First-principles data

Task: estimate the LAK + Landauer transport result for the hcp-Ru asymmetric 70° (10 -6 -4 1)/(8 -6 -2 -9) grain boundary with S impurities (lowest-lying configuration found, 7.94 solute atoms nm⁻²) (remark: the same calculation in r2SCAN missed its lab check on pure metals' clean boundaries; the solute changed the boundary's structure; a lower structure may exist).
Answer: specific resistance added to the clean boundary's 0.394 fΩ m², specific resistance 1.16 fΩ m², mean electron reflection probability (incident from the (10 -6 -4 1) grain) 62.4 %, mean electron reflection probability (incident from the (8 -6 -2 -9) grain) 66.9 % and Landauer conductance per area 0.5581 ×10¹⁵ S/m²

Q: What does LAK + Landauer transport give for grain-boundary O in fcc Cu (Σ13 symmetric tilt, plane (431), axis [-111]) (substitutional at Cu site, 1.02 solute atoms/nm²) (remark: the same calculation in r2SCAN missed its lab check on pure metals' clean boundaries; may not be converged)?
A: The specific resistance added to the clean boundary's is 0.14 fΩ m², the specific resistance is 0.287 fΩ m², the mean electron reflection probability is 24.9 % and the Landauer conductance per area is 0.8678 ×10¹⁵ S/m².

Q: What does LAK + Landauer transport give for H at the Σ17 [001] (530) STGB in Mo (bcc) (interstitial impurity, 1.15 impurity atoms per nm²) (remark: the same calculation in r2SCAN missed its lab check on pure metals' clean boundaries; may not be converged)?
A: The specific resistance added to the clean boundary's is -0.040 fΩ m², the specific resistance is 0.897 fΩ m², the mean electron reflection probability is 50.9 % and the Landauer conductance per area is 0.5671 ×10¹⁵ S/m².

Q: What does LAK + Landauer transport give for Co substituting for Al at the (112)[1-10] symmetric tilt grain boundary in θ-CuAl2 (1.21 solute atoms per nm²) (remark: the same calculation in r2SCAN missed its lab check on pure metals' clean boundaries; may include another fault beside the boundary; a lower structure may exist; a lower, rearranged form isn't counted; may not be converged)?
A: The specific resistance added to the clean boundary's is 0.121 fΩ m², the specific resistance is 0.734 fΩ m², the mean electron reflection probability is 41.7 % and the Landauer conductance per area is 0.5682 ×10¹⁵ S/m².

Task: estimate the PBEsol + Landauer transport result for Si substituting for Ni at the Σ7 (321)[-111] symmetric tilt grain boundary in CsCl-type NiAl (3.26 solute atoms per nm²) (remark: the same calculation in r2SCAN missed its lab check on pure metals' clean boundaries; the solute changed the boundary's structure; may not be converged).
Answer: specific resistance added to the clean boundary's 0.179 fΩ m², specific resistance 0.889 fΩ m², mean electron reflection probability 48.3 % and Landauer conductance per area 0.5429 ×10¹⁵ S/m²

Task: estimate the PBEsol + Landauer transport result for aluminum in place of ruthenium at an asymmetric 52.2° Σ75 (3 -4 0)/(2 -11 10) grain boundary in RuAl with the CsCl structure (most stable configuration found, antisite areal density 3.0 nm⁻²) (remark: the same calculation in r2SCAN missed its lab check on pure metals' clean boundaries; includes any change in the boundary's own structure).
Answer: specific resistance added to the clean boundary's 0.69 fΩ m²

Q: What does r²SCAN + Landauer transport give for the tantalum-containing Σ = 5 (001) twist boundary in face-centred cubic Rh (substitutional at Rh site, 1.38 solute atoms/nm²) (remark: this method missed its lab check on pure metals' clean boundaries; may not be converged)?
A: The specific resistance added to the clean boundary's is 0.046 fΩ m², the specific resistance is 0.444 fΩ m², the mean electron reflection probability is 51.4 % and the Landauer conductance per area is 1.157 ×10¹⁵ S/m².

Q: What does r²SCAN + Landauer transport give for Mo at the Σ11 (113) symmetric tilt boundary about [1-10] in fcc Ir (substitutional at Ir site, 8.16 solute atoms/nm²) (remark: this method missed its lab check on pure metals' clean boundaries; the solute hardly binds there; the solute's site lies off the boundary plane; may not be converged)?
A: The specific resistance added to the clean boundary's is 0.455 fΩ m², the specific resistance is 0.739 fΩ m², the mean electron reflection probability is 60.1 % and the Landauer conductance per area is 0.8127 ×10¹⁵ S/m².